{"compound": "C2SiTa", "space_group": "P3m1", "method": "LDA", "electronic DOS in a window of about ±0.2 eV centered on the Fermi energy [states/eV per atom]": 0.508, "mean carrier speed at the Fermi energy [10⁵ m/s]": 3.239}
{"compound": "AgAu2In", "space_group": "F-43m", "method": "PET-MAD-S 1.6 (machine-learned potential)", "formation energy per atom [eV per atom]": -0.1}
{"compound": "Ge2O8PbSi", "space_group": "C2", "system": "under uniaxial strain of -0.5% in the [100] direction", "method": "optB88-vdW", "calculated direct band gap [eV]": 1.627}
{"compound": "O8PVY2", "space_group": "I-4m2", "system": "biaxial ε∥ = -2%, (001) plane", "method": "GGA-PBEsol", "volume [Å³/atom]": 12}